When Cu2STe (P-4m2) (biaxially strained by +1.6% in the (100) plane) is calculated with DFT (r2SCAN), the average volume per atom is 20.9 Å³ per atom.